Calculated properties

At the SevenNet-0 (machine-learned potential) level, MoCoSi (F-43m) shows a bulk modulus B of 183 GPa.